Computed values

Calculations on zinc-blende MnTe (keeping the MgTe lattice) with HSE06 hybrid DFT yield a largest spin moment on one atom of 4.731 μB. When unstrained MnTe (NiAs type, P63/mmc) is measured, the ordered moment is 5 μB (for Mn).
With r2SCAN+SOC, we obtain for Ba2ScFeO6 (barium scandium iron oxide) (No. 225) (remark: not the ground state) a largest spin moment on one atom of 2.473 μB and a largest orbital moment on one atom, in size of 0.004 μB.